First-principles data

r2SCAN predicts that the (110) surface plane of Cu6Fe2S12Si3Zn [I-4, tetragonal] has a surface energy of 0.71 J/m².

r2SCAN gives the (21-31) surface plane of Li2NaPb3 [P6/mmm, hexagonal] (remark: perhaps lowered by a distortion) a surface energy of 0.36 J/m².

r2SCAN gives the (010) surface plane of RuZr3 [Cmcm, orthorhombic] a surface energy of 1.53 J/m².

r2SCAN gives the (0001) surface plane of ordered Mg0.125Cd0.875O [P-6m2, hexagonal] a surface energy of 0.64 J/m².

r2SCAN+rVV10 predicts that the (01-12) surface of 9R Li [R-3m] has a surface energy of 0.57 J/m².

PBEsol gives the (10-1) surface of Sc4Zn [C2/m] a surface energy of 1.35 J/m².

r2SCAN predicts that the (11-22) surface of ScHf5 [P-62m] has a surface energy of 2.04 J/m².

r2SCAN predicts that the (321) surface plane of B2O4Pd [I-42d, tetragonal] (remark: may be polar) has a surface energy of 1.32 J/m².

r2SCAN predicts that the (100) surface plane of Au3CsGa2 [Pnma, orthorhombic] has a surface energy of 0.48 J/m².

r2SCAN predicts that the (10-10) surface plane of Ca9O2Sn3 [P-3m1, trigonal] has a surface energy of 0.85 J/m².

r2SCAN gives the (001) surface of Mg7Pd2Ga2 [C2/m] a surface energy of 0.79 J/m².

r2SCAN predicts that the (110) surface plane of O5Rb4Te [I4, tetragonal] has a surface energy of 0.30 J/m².

PBEsol gives the (10-12) surface plane of NiAs-type scandium monotelluride a surface energy of 0.80 J/m².

r2SCAN predicts that the (100) surface plane of CaHg5In2 [I4/mmm, tetragonal] has a surface energy of 0.42 J/m².

r2SCAN predicts that the (201) surface of LiTiPd6 [P4/mmm] has a surface energy of 1.51 J/m².

r2SCAN predicts that the (110) surface of Fe3Pd5 [Cmmm] has a surface energy of 1.83 J/m².

r2SCAN predicts that the (113) surface plane of Al4Co2Mn [P4/mmm, tetragonal] has a surface energy of 2.04 J/m².

r2SCAN predicts that the (110) surface of SnNb2O6 [C2/c] has a surface energy of 0.69 J/m².

r2SCAN+rVV10 predicts that the (010) surface of Ag2GeTe2Se [Cmc21] (remark: perhaps lowered by a distortion) has a surface energy of 0.29 J/m².

r2SCAN+rVV10 predicts that the (10-11) surface plane of C2GaTi4 [P63/mmc, hexagonal] has a surface energy of 2.48 J/m².

r2SCAN+U+rVV10 predicts that the (10-12) surface plane of Cl6Mn2Pb [P-31m, trigonal] has a surface energy of 0.38 J/m².

r2SCAN+rVV10 predicts that the (010) surface plane of AsIn3S3 [Cm, monoclinic] has a surface energy of 0.56 J/m².

r2SCAN predicts that the (041) surface plane of B2CoMn2 [Cmmm, orthorhombic] has a surface energy of 2.63 J/m².

r2SCAN predicts that the (001) surface plane of Ag2HgS3SnTe [Cm, monoclinic] has a surface energy of 0.25 J/m².

r2SCAN predicts that the (105) surface plane of Ru5Sc4Ta [P4/mmm, tetragonal] has a surface energy of 2.24 J/m².

r2SCAN gives the (11-20) surface of Ta2MnAl3 [R-3m] a surface energy of 2.17 J/m².

r2SCAN+rVV10 gives the (10-17) surface plane of CeRbTe2 [R-3m, rhombohedral] a surface energy of 0.43 J/m².

r2SCAN predicts that the (131) surface plane of Au5Sr2Zn5 [Cmmm, orthorhombic] has a surface energy of 0.87 J/m².

r2SCAN predicts that the (100) surface plane of CaEuNbO6Tb [P-1, triclinic] has a surface energy of 1.21 J/m².

r2SCAN+rVV10 predicts that the (010) surface plane of SiW2 [Fddd, orthorhombic] has a surface energy of 3.09 J/m².

r2SCAN+rVV10 predicts that the (111) surface plane of spinel Lu2MgSe4 has a surface energy of 0.87 J/m².

r2SCAN+D4 predicts that the (01-11) surface of Cu2SiSe3 [P31] (remark: may be polar) has a surface energy of 0.56 J/m².